Simulation summary

## PtCuAg₂ in Pmm2
DFT (r2SCAN) results
Pt-5d N(E_F) per eV per Pt atom: 0.32
Cu-3d N(E_F) per eV per Cu atom: 0.15
Ag-4d N(E_F) per eV per Ag atom: 0.045